Computed values

We ran DFT-r2SCAN on Hg4Zn3Se2Te5 (space group No. 160) and found that its lowest ω_opt(Γ) (< 0 if imaginary) is 14.93 cm⁻¹. When In4NP3 (space group No. 160) ((0001) biaxial strain, ε_∥ = +3%, ε_⊥ = 0) is calculated with DFT-r2SCAN, the lowest ω_opt(Γ) (< 0 if imaginary) is 44.47 cm⁻¹. We ran DFT-r2SCAN on Sr2ScNbO6 (space group No. 148) and found that its lowest ω_opt(Γ) (< 0 if imaginary) is -31.52 cm⁻¹. When LaPdMnGe2 (space group No. 119) (external pressure of 5 GPa) is calculated with DFT-PBEsol, the lowest ω_opt(Γ) (< 0 if imaginary) is 83.25 cm⁻¹.